DFT results

We ran DFT-PBEsol on the (11-20) facet of h-WO3 [No. 191] (8.6 Å thin film) (remark: doubtful: the cells may differ in a second way, such as a distortion that only some of them made, so their differences needn't come from the stated change) and found that its electron affinity is 6.22 eV. In the lab, WO3 (P21/c) shows an electron affinity of 6.4 eV.